DFT results

ScRuRhSi (F-43m) was studied in DFT (r2SCAN) (remark: metallic, and in good metals electrons carry most of the heat), where its K/G equals 1.96, its speed of sound (longitudinal) equals 6.61 km/s, its transverse acoustic velocity equals 3.65 km/s, its Debye sound velocity vD equals 4.06 km/s, its θD equals 501 K and its minimum lattice thermal conductivity κ_min equals 1.3 W/(m K). Within DFT (r2SCAN), ScHf3Ir12 intermetallic (P4/mmm) is found to have a color coordinate L* of 78, a CIELAB red-green coordinate a* of 1, a colour coordinate b* of 8 and a chroma C* of 8. BaNi3FeO8 (barium nickel iron oxide) (C2/m) was studied in r²SCAN+U, where its K/G equals 2.21, its speed of sound (longitudinal) equals 5.80 km/s, its transverse acoustic velocity equals 3.08 km/s, its Debye sound velocity vD equals 3.44 km/s, its θD equals 427 K and its minimum lattice thermal conductivity κ_min equals 1.2 W/(m K). Within DFT (r2SCAN), WCr2 intermetallic (Fd-3m) is found to have a plasma frequency ωp of 3.51 eV, an rms Fermi velocity ⟨v_F²⟩^(1/2) of 2.21 ×10⁵ m/s and a ρ·λ of 10.0 ×10⁻¹⁶ Ω m². Within DFT (r2SCAN), Ti2MnIr intermetallic (Fm-3m) is found to have a bulk modulus K of 226 GPa. Within r²SCAN+U, RbNaCu2F6 (Pmmm) is found to have a shortest Cu–F distance of 1.91 Å, a shortest Na–F distance of 2.59 Å and a shortest Rb–F distance of 2.89 Å. LiMgPtO4 (lithium magnesium platinum oxide) (Imma) was studied in hybrid DFT (HSE06), where its calculated min. direct gap equals 0.68 eV. Within DFT (r2SCAN), Ni4Pd5Pt2 (C2/m) is found to have a total magnetic moment per atom of 0.55 μB per atom.